DFT results

When the etch step (*Ge)3GeH + H2(g) → (*Ge)2GeH2 + *GeH (H2 breaking the Ge-Ge back bond) on H-covered Ge(111) with one adatom bound to each topmost Ge (in-plane cell area of 1.25 nm²) is calculated with RPBE//r2SCAN+rVV10 (remark: not checked against measurements), the adsorption energy before reaction (negative if bound) is 0.02 eV and the reaction energy (from the separated reactants to the product) is 1.34 eV.
We ran B3LYP-D4/C-PCM on the intermediate in the aqueous cleavage of the Si-N bond of Si(NHSiH3)3-NH2 (a cluster model of silicon nitride) by water (3 further explicit waters, in pure water, associative path; at this point: adduct) and found that its Si-N distance (bond to the leaving group) is 2.148 Å, its Si-O distance (new bond) is 1.688 Å and its angle between the new bond and the bond to the leaving group is 86 degrees.
When the gas-phase dissociative electron attachment e⁻ + RuCpMe(CO) → RuMe(CO)⁻ + Cp is calculated with B2GP-PLYP-D3(BJ)//ωB97X-D3(BJ) (remark: not checked against measurements; a ground state's spin is unsure), the thermochemical threshold energy at 0 K is 2.80 eV.
We ran ωB97M-V//r2SCAN+rVV10 on the reaction O-H* + Ru(PhEt)(Et-chd) → O-Ru(PhEt)(Et-chd·H)* (Ru(PhEt)(Et-chd) = (1-ethyl-1,4-cyclohexadiene)(ethylbenzene)ruthenium) at a full inhibitor layer of acetic acid (bound by AcOH + OH* → C2H3O2* + H2O; 0.7 per nm²) on methylated a-SiO2 (SiOCH model) with 2.8 Si-CH3 and 1.4 OH per nm² (supercell area of 1.45 nm²) (remark: not checked against measurements; one patch of a glass that a learned potential made; the slab may have a lower form) and found that its transition-state energy (relative to the separated reactants) is 1.04 eV, its shift of the transition-state energy by the inhibitor (inhibited less uninhibited surface, each at its best site) is 0.55 eV and its reaction energy (from the separated reactants to the adsorbed products) is 0.05 eV.
When the reaction O-H* + Mo(NtBu)2(NMe2)2 → O-Mo(NtBu)2(NMe2)* + HNMe2 (Mo(NtBu)2(NMe2)2 = bis(tert-butylimido)bis(dimethylamido)molybdenum) on beta-Si3N4 (0001) with 6.0 OH and 6.0 NH groups per nm² (surface cell area 1.50 nm², p = 10 Pa) is calculated with transition-state theory on rev-vdW-DF2//r2SCAN+rVV10 (remark: this method missed its lab check on sticking probabilities; a lower path may exist; the saddle may be that of another motion; the slab has a lower form), the log10 of the net rate per site in s⁻¹, ignoring competing reactions (150 °C) is 4.1, the log10 of the net rate per site in s⁻¹, ignoring competing reactions (250 °C) is 3.2, the log10 of the net rate per site in s⁻¹, ignoring competing reactions (350 °C) is 2.0 and the log10 of the net rate per site in s⁻¹, ignoring competing reactions (450 °C) is 1.1.
When AlCl3* on bixbyite Y2O3(111) fluorinated with 3.1 bridging F per nm² (undissociated, 0.52 molecules/nm²) is calculated with RPBE-D3//r2SCAN+rVV10 (remark: not checked against measurements), the adsorption energy (against half a free Al2Cl6 molecule) is -2.40 eV.
We ran ωB97M-V//ωB97X-D3(BJ) on the gas-phase reaction Hf(N(CH3)2)3Cp + cyclo[OSiH2OSiH2] → Hf(OSiH2OSiH2N(CH3)2)(N(CH3)2)2Cp (second reactant: a molecular model of a siloxane ring of two Si; surface modeled: silica) (remark: not checked against measurements) and found that its reaction enthalpy at 298 K is -198.5 kJ/mol, its Gibbs energy of reaction at 100 °C and 1 bar is -135.2 kJ/mol, its Gibbs energy of reaction at 200 °C and 1 bar is -116.7 kJ/mol, its Gibbs energy of reaction at 300 °C and 1 bar is -98.1 kJ/mol and its Gibbs energy of reaction at 400 °C and 1 bar is -79.4 kJ/mol.
When Ge substituting for Se (Ge_Se) in wurtzite cadmium(II) selenide is calculated with r2SCAN+rVV10, the distance from the Ge atom to its nearest neighbour, Se (charge +4) is 2.56 Å, the displacement of the Ge atom from the lattice site (charge +4) is 2.19 Å, the distance from the Ge atom to its nearest neighbour, Cd (charge +2) is 2.51 Å, the displacement of the Ge atom from the lattice site (charge +2) is 1.92 Å, the distance from the Ge atom to its nearest neighbour, Cd (charge -1) is 2.52 Å and the displacement of the Ge atom from the lattice site (charge -1) is 0.09 Å.
We ran r2SCAN on an O atom (bonded to 1 In, 1 Ga and 2 Zn; 3.11 Å from the defect) at interstitial H (charge -1; as a hydroxyl; nearest metals Ga at 2.4 Å, In at 2.6 Å, Ga at 2.7 Å, Ga at 2.9 Å and Zn at 3.1 Å) in amorphous InGaZnO4 (cooled at 3 K/ps) (remark: not checked against measurements; a learned potential made the glass; metals trap two of the electrons, and in HSE06 such forms are almost never as stable as charge +1; without the cell's charged background, about 0.2 eV higher per unit of positive charge; with the core hole its sign may differ) and found that its initial-state O 1s binding-energy shift (relative to its element's mean in the defect-free film) is 0.42 eV and its initial-state O 1s binding-energy shift (relative to the same atom without the defect) is 0.12 eV.
We ran HSE06 on r2SCAN geometries on an O atom (bonded to 3 Zn; 3.75 Å from the defect) at interstitial H (charge +1; as a hydroxyl; nearest metals Zn at 2.4 Å, Zn at 2.6 Å, Zn at 2.6 Å, Zn at 2.6 Å and Zn at 2.7 Å) in a-Ga-Zn-O (cation ratio Ga:Zn = 1:5) (remark: such values missed their lab check; a learned potential made the glass) and found that its quadrupole coupling C_Q of ¹⁷O is 5.14 MHz.
We ran HSE06 on tetragonal (P42/nmc) ZrO2 with Y on 12.5% of the cation sites and F on 6.25% of the anion sites (stress-free, one quasi-random Zr28Y4O60F4 cell) (remark: not checked against measurements; the tetragonal cell is distorted, and is tetragonal only on average) and found that its mean optical permittivity is 4.48.
When the aqueous cleavage of the Sn-O bond of Sn(CH3)(OH)2-OSn(OH)2CH3 (a cluster model of a tin-oxo resist) by H2PO4⁻ (3 additional explicit water molecules, 1 M etchant, pathway in which the metal first binds the incoming group) is calculated with B3LYP-D4/C-PCM (remark: this method missed its lab check; the metal has fewer neighbors than in many solids, so may react far more easily than its film; the metal may hold too few waters; ωB97M-V's barriers on metals are below measured ones; forms with a further bridge, which can be much lower, were left out), the Gibbs energy rise at 25 °C (between the two points that set ωB97M-V's barrier) is 39.2 kJ/mol.
We ran HSE06 on Te on Ge's site in GeSi3 [P-4m2] (an ordered alloy) (remark: a further charge may be stable; this method missed its lab check) and found that its highest stable charge is 2 e and its lowest stable charge is 0.00 e.
We ran PBEsol + Boltzmann transport with a constant mean free path on TaSn2 [Fddd] (r2SCAN-optimized geometry with lattice parameters a < b < c) (remark: the same calculation in r2SCAN missed its lab check) and found that its ordinary weak-field Hall coefficient at 295 K (negative if electron-like) (field along a) is -3.98 ×10⁻¹⁰ m³/C, its ordinary weak-field Hall coefficient at 295 K (negative if electron-like) (field along b) is 0.144 ×10⁻¹⁰ m³/C, its ordinary weak-field Hall coefficient at 295 K (negative if electron-like) (field along c) is 1.29 ×10⁻¹⁰ m³/C and its ordinary weak-field Hall coefficient at 295 K (negative if electron-like) (averaged over directions) is -0.849 ×10⁻¹⁰ m³/C.
We ran RPBE ΔSCF on r2SCAN+rVV10 geometries on a surface Cu atom (bonded to 9 Cu, and to S of the adsorbate; 0.1 Å above the adsorbate-free surface's top heavy atom) beside intact adsorbed H2S on bare Cu(111) (coverage 1.14 per nm²) and found that its core-level Cu 2p3/2 binding energy (from the Fermi level, calibrated to one measured line) is 932.79 eV and its core-level Cu 2p3/2 binding-energy shift (relative to the substrate's own line) is -0.02 eV.
We ran HSE06 on r2SCAN geometries on an O atom (bonded to 1 Ga and 3 Zn at 1.92 to 2.05 Å) in amorphous In-Ga-Zn oxide (In:Ga:Zn = 1:3:6) (defect-free, quenched sample 1) (remark: such values missed their lab check; a learned potential made the glass; the sign means little, as η is near 1) and found that its quadrupole coupling C_Q of ¹⁷O is -1.70 MHz.
When the gas-phase dissociation CH2=C=CH2 → CH2C≡CH + H (parent molecule: allene) is calculated with ωB97M-V//ωB97X-D3(BJ) (remark: not checked against measurements), the bond dissociation energy at 0 K is 3.88 eV.
We ran r2SCAN-D4//ωB97X-D3(BJ) on the gas-phase reaction AlCl3 + HCOOH → Al(HCOO)Cl2 + HCl (remark: the same calculation in ωB97M-V missed its lab check on activation energies) and found that its activation enthalpy at 298 K (from separated reactants, singlet path) is -31.4 kJ/mol.
When the gas-phase reaction [In(NMe2)]2 → 2 In(NMe2) is calculated with ωB97M-V//PBE0-D3(BJ) (remark: not checked against measurements), the dissociation enthalpy at 298 K is 115.6 kJ/mol, the Gibbs energy of reaction at 298 K and 1 bar is 65 kJ/mol, the Gibbs energy of reaction at 500 K and 1 bar is 29 kJ/mol and the Gibbs energy of reaction at 700 K and 1 bar is -7 kJ/mol.
We ran ωB97M-V/SMD//B3LYP-D4 with no outer waters on the uptake of one C6H6O3 molecule by [WO2(OH)2(H2O)2](aq) to produce [WO2(C6H5O3)(OH)(H2O)](aq) with loss of 2 H2O (ligand, in any protonation state: maltolate) (remark: not checked against measurements, and ωB97M-V/SMD's mean absolute error on binding constants is 8.1 log units) and found that its log10 of the equilibrium constant at 25 °C is 7.4 and its standard Gibbs energy of reaction at 25 °C is -42.3 kJ/mol.
When gaseous Nb(NH2)2⁻ (triplet, anion of: diamidoniobium) is calculated with B2GP-PLYP-D3(BJ)//ωB97X-D3(BJ) (remark: the singlet is spin-contaminated, so the true gap is probably about twice this; spin-contaminated), the electronic energy of the singlet relative to the triplet is 0.16 eV.
We ran HSE06 on r2SCAN+rVV10 geometries on Hf0.5Zr0.5O2 in the tetragonal P42/nmc structure with Sb replacing 18.8% of the cations, charge-balanced by vacancies on 4.69% of the O sites (fully relaxed Hf13Zr13Sb6O61 supercell, one special quasi-random structure) (remark: the same calculation in r2SCAN+rVV10 missed its lab check; the tetragonal cell is distorted, and is tetragonal only on average) and found that its energy relative to the polar Pca21 phase is -5.0 meV per formula unit.
When the gas-phase reaction MgCpH → MgCp + H is calculated with CCSD(T)//PBE0-D3(BJ) (remark: not checked against measurements), the bond dissociation enthalpy at 298 K is 297.8 kJ/mol.
When Si (elemental silicon) [Fd-3m] ((111)[11-2] shear with a fixed superimposed hydrostatic pressure of 4 GPa, other stresses relaxed to their hydrostatic values, stress and strain in excess of the hydrostatic preload) is calculated with r2SCAN, the shortest Si-Si distance (among the unstrained crystal's neighbours, at the highest stress) is 2.31 Å and the longest Si-Si distance (among the unstrained crystal's neighbours, at the highest stress) is 2.37 Å.